Calculated properties

aluminum(110) [Fm3̄m] on indium phosphide (110) [F4̄3m] / r2SCAN+rVV10 / shortest distance across: 2.35 Å / interface dipole: -0.44 eV
vanadium phosphide (101̄0) [P6₃/mmc]/CaMg₂Sb₂(101̄1) [P3̄m1] / r2SCAN+rVV10 with HSE06 band edges (remark: this method failed a lab check: a barrier's change between two metals on one substrate) / electron barrier: 0.72 eV / hole barrier: 0.46 eV
monolayer WSSe (S side down) on Ti(10-11) / r2SCAN+rVV10 with HSE06 band edges (remark: this method failed a lab check: a barrier's change between two contacts, against spectra) / electron barrier: 0.987 eV / hole barrier: 0.943 eV
yttrium diboride (101̄1) [P6/mmm] on TiNb₃O₆(112̄0) [R3̄] / r2SCAN+rVV10 (remark: this method failed a lab check: work of separation) / work of separation: 1.52 J/m²
film of gold(111) on zinc blende-structured boron nitride (110) / r2SCAN+rVV10 / spacing: 2.87 Å
silicon(111) covered by rhodium silicide, with segregated Be / r2SCAN with HSE06 band edges (remark: this method failed its lab check) / electron barrier: 0.71 eV / hole barrier: 0.41 eV
titanium disilicide (010) [Cmcm] on V₂GaC(0001) [P6₃/mmc] / r2SCAN+rVV10 / work of separation: 4.99 J/m² / shortest distance across: 2.36 Å / contact potential: -0.62 eV
MoₓW₁₋ₓSe₂ (x = 0.25)/hafnium disulfide van der Waals heterostructure / r2SCAN+rVV10 with HSE06 band edges / electron barrier from the lower sheet into the upper: 1.228 eV
Cl as an interstitial at the interface of Ti3SiC2(0001) on 4H-SiC(0001), 3.05×10¹⁴ per cm² / hybrid DFT (HSE06) (remark: a lone dopant may differ; an idealized interface; the same calculation in r2SCAN failed its lab check on Si and Ge) / energy relative to the main interface site (as an interstitial, in the interior of 4H-SiC): 5.56 eV / energy relative to the main interface site (as an interstitial, in the interface): 0.00 eV / energy relative to the main interface site (as an interstitial, in the interior of Ti3SiC2): -0.90 eV
β-Ga₂O₃(010) covered by chromium / DFT (r2SCAN) / interface energy: 2.05 J/m²
TiW(100) [Fd3̄m] [bcc (100)] on molybdenum disilicide (001) [I4/mmm] / r2SCAN+rVV10 / work of separation: 5.17 J/m² / shortest distance across: 2.64 Å / contact potential: -0.82 eV
PtSTe/lead iodide van der Waals heterostructure / r2SCAN+rVV10 with HSE06 band edges (remark: this method failed a lab check: barrier for holes) / hole barrier from the lower sheet into the upper: -1.820 eV
InGaO₃(112̄0) [P6₃/mmc] on cadmium sulfide (110) [F4̄3m] / r2SCAN+rVV10 / work of separation: 1.03 J/m² / shortest distance across: 2.23 Å / interface dipole: -0.77 eV
aluminum arsenide (110) [F4̄3m] on gallium oxide (100) [C2/m] / r2SCAN+rVV10 / work of separation: 0.83 J/m² / shortest distance across: 1.82 Å / interface dipole: 0.58 eV
Nb₂Se(100) [C2/m] on strontium metaantimonate (112̄0) [P3̄1m] / r2SCAN+rVV10 / shortest distance across: 1.91 Å / interface dipole: -0.57 eV
In in place of Si at the interface of SiO2 on Si(111), abrupt model, 1.95×10¹⁴ per cm² / hybrid DFT (HSE06) (remark: includes band bending; an idealized interface; this method failed its lab check) / potential step from the dopant (rise of SiO2's bands against Si's): 0.13 eV